DFT results

crystal  space group  functional  result
RhPd  P3m1  r²SCAN+SOC  electronic DOS in a window of about ±0.2 eV centered on the Fermi energy 1.660 states/eV per atom; ⟨v_F⟩ 2.748 10⁵ m/s
Cs3Br2Cl  Cmcm  DD-r²SCANH  calculated bandgap 7.50 eV